r²SCAN+rVV10 gives ScOBr (Pmmn) a barrier to sliding of 3.96 meV/Å² and a barrier to sliding, at the harder gap if there are two of 3.96 meV/Å².
r²SCAN+rVV10 gives Ge2 Pd1 S2 Se2 (P2/m) a barrier to sliding of 3.00 meV/Å² and a barrier to sliding, at the harder gap if there are two of 3.00 meV/Å².
r²SCAN+rVV10 gives WOCl2 (C2/m) a barrier to sliding of 5.24 meV/Å² and a barrier to sliding, at the harder gap if there are two of 5.24 meV/Å².
optB86b-vdW predicts that Br4 O2 Os1 Ru1 (C2/m) has a barrier to sliding of 5.48 meV/Å² and a barrier to sliding, at the harder gap if there are two of 5.48 meV/Å².